DFT results

| crystal | symmetry | system | method | remark | result |
|---|---|---|---|---|---|
| Ca₂YAgAu₂In₃ | Amm2 | gold-197 Mössbauer spectra | r2SCAN | - | gold quadrupole splitting Δ 3.49 mm/s; zz component of the Au electric-field-gradient tensor in its principal axis system 32.8 ×10²¹ V/m²; η_Q(Au) 0.15 |
| MnFe₄Al₃ | P4/mmm | - | r2SCAN + spin-orbit coupling | - | orbital moment of Mn for c-axis magnetisation 0.004 Bohr magnetons; m_orb(Mn) for M ∥ a 0.009 Bohr magnetons |
| Cu₄Au₄Ge | I4/mmm | - | r2SCAN | - | zz component of the Au electric-field-gradient tensor in its principal axis system 5.66 ×10²¹ V/m²; η_Q(Au) 0.06 |
| Co₅Ni₂Pt | Pmmn | - | r2SCAN + spin-orbit coupling | - | MAE/V 0.19 MJ/m³; magnetic anisotropy energy (MAE) 0.015 meV per magnetic atom; magnetocrystalline anisotropy field μ₀H_A 0.33 T; hardness parameter κ 0.34; theoretical maximum energy product 289 kJ/m³ |
| MnP₂O₆ | C2/c | at 300 kelvin | r2SCAN+U | - | median mean free path (MFP) of heat-conducting phonons 2.8 nm; κ-weighted median phonon relaxation time 1.8 ps |
| Zn₄Te₃Se | P-43m | substitutional Al on the Zn site, growth conditions giving the lowest defect formation energy | r2SCAN+rVV10 with HSE06 band edges | further charges may be stable | defect formation energy of the -1 charge state for E_F at the valence band edge 3.96 eV |
| Sr₂Au₂Ge₃ | Cmcm | gold-197 Mössbauer spectra | r2SCAN | - | gold quadrupole splitting Δ 1.51 mm/s; zz component of the Au electric-field-gradient tensor in its principal axis system 13.0 ×10²¹ V/m²; η_Q(Au) 0.77 |
| K₂CrNpSe₄ | P2/m | - | HSE06 | - | calculated smallest direct gap 0.45 eV |
| RbRu₂O₈ | R-3m | - | r2SCAN | - | spin-wave stiffness 407 meV Å²; exchange stiffness A 0.85 pJ/m |
| Al2GeO5 | Cmcm | holes | HSE06 + spin-orbit coupling | - | Seebeck coefficient at 900 K and a carrier concentration of 1e+18 cm⁻³ 884 μV K⁻¹; Seebeck coefficient at 900 K and a carrier concentration of 1e+19 cm⁻³ 686 μV K⁻¹; Seebeck coefficient at 900 K and a carrier concentration of 1e+20 cm⁻³ 488 μV K⁻¹; Seebeck coefficient at 900 K and a carrier concentration of 1e+21 cm⁻³ 291 μV K⁻¹ |
| La7OsCl12 | R-3 | 189Os Mössbauer spectrum | r2SCAN+rVV10 | - | e²qQ for Os -16.76 mm/s; zz component of the Os electric-field-gradient tensor in its principal axis system -23.5 ×10²¹ V/m²; η_Q(Os) 0.04 |
| KClO4 | Pnma | holes | r2SCAN + spin-orbit coupling | The holes are so heavy that they may hop rather than move in bands, which the calculation assumes | maximum power factor divided by relaxation time at 300 K 9.7 ×10¹⁰ W/(m K² s); maximum power factor divided by relaxation time at 600 K 9.9 ×10¹⁰ W/(m K² s); maximum power factor divided by relaxation time at 900 K 9.1 ×10¹⁰ W/(m K² s) |
| LaIr4B4 | P42/n | - | r2SCAN | - | magnitude of the Ir quadrupole coupling constant 242 MHz; highest Ir NQR frequency 128 MHz |
| BaAuSb | P6₃/mmc | n-type carriers | r2SCAN + spin-orbit coupling | The undoped crystal's own electrons and holes change the coefficient by 10 μV/K or more up to 10¹⁹ per cm³ at 300 K, up to 10²⁰ at 600 K and up to 10²⁰ at 900 K, and the second set's often at heavier doping and lower temperature too. Those values, of which some even have their sign reversed, hang on the overlap, and on giving electrons and holes the same relaxation time. r2SCAN can close a real gap | Seebeck coefficient at 300 K and a carrier concentration of 1e+19 cm⁻³ 9 μV K⁻¹ |
| Th3SnN3 | C2/m | - | r2SCAN | - | mean atomic volume 22.0 Å^3/atom |
| Tl6TeO12 | R-3 | holes | HSE06 + spin-orbit coupling | The holes are so heavy that they may hop rather than move in bands, which the calculation assumes | maximum power factor divided by relaxation time at 300 K 9.2 ×10¹⁰ W/(m K² s); maximum power factor divided by relaxation time at 600 K 11 ×10¹⁰ W/(m K² s); maximum power factor divided by relaxation time at 900 K 11 ×10¹⁰ W/(m K² s) |